DFT results

V_Si near the SiO2/Si(111) interface, Δz = 0.9 Å into Si from interface 1, bonded to 1 O, 3 Si
functional: hybrid DFT (HSE06)
remark: one site in one model
total spin moment in charge state -1: 1 Bohr magnetons
shortest distance between neighboring atoms across the vacancy, O-Si, charge state -1: 1.71 angstrom
highest Hirshfeld atomic spin density, on Si, q = -1: 0.29 Bohr magnetons

O vacancy near the amorphous Al2O3/amorphous InGa3Zn2O8 interface, 1.9 Å from interface 2 in a-Al2O3, coordinated by 2 Al
functional: hybrid DFT (HSE06)
remark: one site in one model
total spin moment in charge state +2: 0.00 Bohr magnetons
smallest Al-Al interatomic distance across the vacant site (charge state +2): 4.62 angstrom

N dangling bond (backed by two Si) with Se in place of the N near the interface of SiO2 on Si3N4, 6.0 Å into the a-Si3N4 from interface 2
functional: hybrid DFT (HSE06)
remark: one site in one model
total spin moment in charge state 0: 0.00 Bohr magnetons
minimum bond length at the Se atom (Se–Si bond), charge state 0: 2.188 angstrom
IAO charge on the selenium atom (q = 0): -0.24 e

O adsorbed on free-standing single-layer SnO
functional: hybrid DFT (HSE06)
remark: such sites, shapes and spins missed their lab check
net magnetic moment from spin at q = +2: 0.0 Bohr magnetons
net magnetic moment from spin at q = +1: 1 Bohr magnetons
net magnetic moment from spin at q = 0: 0.0 Bohr magnetons
net magnetic moment from spin at q = -1: 1 Bohr magnetons
net magnetic moment from spin at q = -2: 0.0 Bohr magnetons

O-vacancy defect near the interface between HfO2 and Si(001), interface 2 between the lower (001) face of Si and amorphous HfO2, 5.2 Å into the HfO2, 3 Hf nearest neighbours
functional: hybrid DFT (HSE06)
remark: one site in one model
total spin moment in charge state 0: 0.00 Bohr magnetons
smallest Hf-Hf interatomic distance across the vacant site (charge state 0): 3.25 angstrom

interstitial O near the interface of Si4O5N2 on Si(001), 8.1 Å into the Si from interface 1, bonded to 2 Si at charge 0
functional: hybrid DFT (HSE06)
remark: one site in one model
total spin moment in charge state 0: 0.00 Bohr magnetons
minimum bond length at the O atom (O–Si bond), charge state 0: 1.617 angstrom
IAO charge on the oxygen atom (q = 0): -0.92 e

interstitial H near the interface of amorphous ZrO2 on amorphous SiO2, 4.6 Å into the amorphous ZrO2 from interface 1, bonded to 1 O at charge +1, bonded to 3 Zr at charge -1
functional: hybrid DFT (HSE06)
remark: one site in one model; the H stays a proton, with its electrons on the stack's own atoms
total spin moment in charge state 0: 1 Bohr magnetons
minimum bond length at the H atom (H–O bond), charge state 0: 0.962 angstrom
IAO charge on the hydrogen atom (q = 0): 0.40 e
highest Hirshfeld atomic spin density, on Zr, q = 0: 0.38 Bohr magnetons

near-interface N dangling bond back-bonded to two Si for Si3N4 on polar GaN faces, a-Si3N4/GaN(000-1) N-face, interface 2, 3.4 Å into the a-Si3N4
functional: hybrid DFT (HSE06)
remark: one site in one model
total spin moment in charge state 0: 1 Bohr magnetons
minimum bond length at the N atom (N–Si bond), charge state 0: 1.74 angstrom
IAO charge on the nitrogen atom (q = 0): -0.82 e
highest Hirshfeld atomic spin density, on N, q = 0: 0.65 Bohr magnetons